Simulation summary

compound; symmetry; case; functional; result
hexagonal zirconium monogermanide; P6_3/mmc; starting prototype: NiAs; DFT-PBEsol; "longitudinal speed of sound in a polycrystal 5.182 km/s; transverse speed of sound in a polycrystal 2.695 km/s; elastic Debye temperature 326.7 K"
monoclinic Hf2MoO8Ti; C2/m; -; DFT-PBEsol; volume 12 Å³ per atom
FeCoPd4Ni10; C2/m; +1% uniaxial strain along [010]; EAM (force field); volume 12 Å³ per atom
tetragonal Al3CrSc2Ti2; I-4m2; -; RPA@r2SCAN; formation energy -0.3 eV per atom